HfOS (space group P2_13, #198), -0.75% biaxial strain in the (001) plane by DFT-PBEsol => conduction-band effective mass 0.86 m_e
ordered AlSe0.5S0.5 (space group P-6m2, #187), -1.6% biaxial strain in the (0001) plane by r2SCAN+D4 => theoretical band gap 1.80 eV
ZrSnSe4 (space group P2/m, #10) by PBE+D3(BJ) => calculated density 5.781 g/cc, average nearest-neighbor distance 2.698 angstrom, a-axis lattice constant 5.974 angstrom, lattice constant b 3.773 angstrom, cell parameter along the c axis 6.706 angstrom, cell angle beta (conventional cell) 92.21 degrees
CsCl-type CsAu (space group Pm-3m, #221), +1.2% uniaxial strain along [001] by DFT-PBE (remark: without LO-TO splitting) => maximum zone-center phonon frequency (no LO-TO splitting) 46 cm-1